formula, functional, nitrogen–hydrogen bond length in the adsorbate [angstrom]
CCHNH adsorbed on Co/Si-terminated CoSi2(110), rev-vdW-DF2, 1.03